Al,Mo-codoped polar orthorhombic Hf0.5Zr0.5O2 (Pca2₁) with 12.5% Al and 6.25% Mo on the cation sites, unstressed, disorder represented by a single Hf13Zr13Al4Mo2O64 quasirandom cell by DFT-LDA (remark: not checked against measurements) -> mean optical permittivity 5.43
monoclinic (P21/c) HfO2 with Al on 3.12% of the cation sites and P on 3.12% of the cation sites, stress-free, one quasi-random Hf30AlPO64 cell by hybrid DFT (HSE06) (remark: not checked against measurements) -> mean optical permittivity 4.18